{"compound": "LaMn₂P₂", "space_group": "I4/mmm", "method": "revTPSS", "theoretical bandgap [eV]": 0.00}
{"compound": "LiAlTiO₄", "space_group": "P4₃22", "method": "DFT-r2SCAN", "theoretical bandgap [eV]": 3.46}
{"compound": "Ra₂HBr₂F", "space_group": "P4/nmm", "method": "DFT-r2SCAN", "theoretical bandgap [eV]": 4.19}
{"compound": "Li₃OCl", "space_group": "P6₃/mmc", "method": "DFT-HSE06", "theoretical bandgap [eV]": 3.20}
{"compound": "POBr₃", "space_group": "Pnma", "method": "DD-r2SCANH with spin-orbit coupling", "theoretical bandgap [eV]": 6.11}
{"compound": "TeBrCl", "space_group": "P2₁/c", "method": "DFT-HSE06", "theoretical bandgap [eV]": 1.71}
{"compound": "Pt₅InP", "space_group": "P4/mmm", "method": "HSE06 with spin-orbit coupling", "theoretical bandgap [eV]": 0.00}
{"compound": "Cs₂CdSnTe₄", "space_group": "I4̄2m", "method": "DFT-HSE06", "theoretical bandgap [eV]": 1.60}